Calculated properties

TiZnSiO$_{5}$ (Cc), Sb$_{\mathrm{Si}}$ defect, on 1 of 4 sublattice sites by r²SCAN+D3(BJ) => total magnetic moment per cell 1 μ_B, maximum atom-resolved spin moment 0.146 μ_B
SnSr$_{2}$S$_{3}$ (C2/c) by PBEsol (remark: doubtful) => orientationally averaged effective hole mass (harmonic average) 0.476 m_e
ordered In$_{0.5}$Al$_{0.5}$N (Pm), P$_{\mathrm{N}}$ defect (site 3 of 8), on 1 of 16 sublattice sites by r2SCAN => length of lattice vector a 7.952 Å, b 3.354 Å, lattice constant c 8.019 Å, average nearest-neighbor distance at the 4-coordinate dopant site 2.296 Å, per-atom volume change ΔV/V$_{0}$ 4.022 %
(100)-oriented Pb$_{3}$S$_{2}$Se surface (Immm), thickness t = 8.4 Å by SG4 (remark: doubtful: it includes the strain energy of another functional's geometry) => surface energy σ 0.34 J/m2
SrH$_{2}$S$_{2}$ (P-3m1), free-standing 2D crystal, 2L by rVV10 => cleavage energy E$_{cl}$ 0.28 J/m2
(11-20)-oriented InZnHf$_{4}$C$_{2}$ surface (P-6m2), thickness t = 4.9 Å by PBEsol => surface energy σ 2.32 J/m2
CsBr2 (C2/m) by HSE06+BSE => electron–hole binding energy of the lowest direct excitonic state 1.972 eV, lowest bright exciton energy 2.193 eV
Ca$_{2}$BN$_{2}$F (Pnma) by TM => calculated widest DOS gap near the Fermi level E$_{F}$ 2.852 eV, calculated E$_{LUMO}$ − E$_{HOMO}$ 2.852 eV
(101)-oriented Ta$_{2}$La$_{3}$N$_{6}$ surface (I4/mmm), thickness t = 11.9 Å by HSE06 => calculated energy gap 0.00 eV
AlCu$_{2}$Zr$_{5}$ (I4/mmm) by PET-MAD-S 1.6 (machine-learned potential) => minimum optical phonon frequency ω$_{min}$ at the Γ point (imaginary modes negative) 64.72 1/cm
ordered Al$_{0.5}$In$_{0.5}$VO$_{4}$ (C2/m) by PBEsol => G$_{Hill}$ 54.59 GPa, Young's modulus (Voigt–Reuss–Hill average) 137.8 GPa, highest zone-center phonon frequency of the computed cell 965.5 1/cm, mixing energy relative to InVO$_{4}$ and AlVO$_{4}$ in the Cmcm structure -4.376 meV atom⁻¹, Hill-averaged Poisson ratio 0.263, longitudinal sound velocity v$_{l}$ (polycrystalline) 6.326 km/s
YAM (yttrium aluminium monoclinic), neutral v$_{\mathrm{O}}$ defect (site 4 of 9), 60 atoms/cell by HSE06 => calculated widest DOS gap near the Fermi level E$_{F}$ 3.212 eV, calculated E$_{LUMO}$ − E$_{HOMO}$ 3.212 eV
AlIn$_{5}$P$_{6}$ (Pmm2), neutral v$_{\mathrm{P}}$ defect (site 3 of 4), 24 atoms/cell by r2SCAN (remark: doubtful: the moment doesn't fit the electron count, so bands are partly filled on this k-mesh) => total magnetic moment per cell 0.896 μ_B, maximum atom-resolved spin moment 0.106 μ_B
(11-20)-oriented CuY$_{2}$As$_{2}$ surface (P6$_{3}$/mmc), thickness t = 6.1 Å by SOGGA (remark: doubtful: it includes the strain energy of another functional's geometry) => surface energy σ 1.50 J/m2
ordered HgSn$_{2}$Te$_{0.5}$S$_{0.5}$Se$_{2}$ (Cmmm) by r2SCAN => volume 26.4 Å³ per atom
SrBaSi (Pnma) by PBEsol => volume 34.7 Å³ per atom
Ti4Nb3Pd (Pmmm) by HSEsol => density of states within about 0.4 eV of the Fermi energy 1.151 states/eV per atom
Rb2CaZn2Se4 (C2/m) by PBEsol (remark: doubtful) => orientationally averaged effective hole mass (harmonic average) 0.755 m_e
Hf$_{6}$CN (P312) by WC => calculated energy gap 0.00 eV
BeSe$_{2}$ (Pa-3) by MS2 (remark: doubtful: it includes the strain energy of another functional's geometry) => ΔH$_{f}$ -0.37 eV atom⁻¹
Fe$_{3}$RuSr$_{4}$O$_{12}$ (P4/mmm) by r2SCAN => spin polarization near the Fermi level 22.02 %, maximum atom-resolved spin moment 3.814 μ_B
(110)-oriented GaCo$_{2}$Ge surface (Fm-3m), thickness t = 4.0 Å by r2SCAN (remark: doubtful) => magnetic moment 0.58 μ_B/atom
ordered MgSn$_{0.5}$Si$_{0.5}$P$_{2}$ (I-4), Pb$_{\mathrm{Sn}}$ defect, on 1 of 8 sublattice sites by evGW0@PBEsol => calculated widest DOS gap near the Fermi level E$_{F}$ 2.006 eV, calculated E$_{LUMO}$ − E$_{HOMO}$ 2.006 eV
AlCu$_{2}$Co$_{2}$ (I4/mmm) by LDA => minimum optical phonon frequency ω$_{min}$ at the Γ point (imaginary modes negative) 174.0 1/cm